DFT results

ordered InTe0.5S0.5 (R-3m, #166) | DFT-r2SCAN | formation energy from the elements -0.43 eV per atom
Pb3PtSe2Te2 (Pm, #6) | DFT-PBEsol | formation energy from the elements -0.29 eV per atom
Ru2GeSi (Pmn21) | WC (remark: doubtful: it includes the strain energy of another functional's geometry) | formation energy from the elements -0.40 eV per atom
AlCu2Pt (R3m, #160) | optB88-vdW | formation energy from the elements -0.40 eV per atom
Na2Al2SiPb (P4mm) | PET-OMat-S (machine-learned potential) | formation energy from the elements -0.05 eV per atom
Ge4As2BrI (Cm, #8) | DFT-PBEsol | formation energy from the elements -0.09 eV per atom
HgPb3S4 (R-3m, #166) | DFT (LDA) | formation energy from the elements -0.61 eV per atom
Ba2HfO4 (I4/mmm) | DFT-PBE | formation energy from the elements -3.15 eV per atom
SnSb2Te4, sheet | DFT (LDA) | formation energy from the elements -0.11 eV per atom
Ba2LaRuO6 (R-3) | vdW-DF-cx | formation energy from the elements -2.67 eV per atom
W3MoO12 (P4/mmm) | DFT-PBE | formation energy from the elements -2.10 eV per atom
NiAs-type MgS (P63/mmc) | MACE-MPA-0 (machine-learned potential) | formation energy from the elements -1.40 eV per atom [measured: MgS (Fm-3m): formation enthalpy -84.39 kcal/mol (298 K)]
MnNa2C2O6 (P21/c, #14) | PBE+U | formation energy from the elements -2.04 eV per atom
Mn2Ti4O9F2 (C2/m) | PBE+U | formation energy from the elements -3.18 eV per atom
PbSnS2 (P4mm) | rev-vdW-DF2 | formation energy from the elements -0.49 eV per atom
Au3Gd3As4 (I-43d, #220) | PBE+U | formation energy from the elements -0.82 eV per atom